[PBEsol] RhRu7 (space group Fm-3m): volume per atom = 13.4 Å^3/atom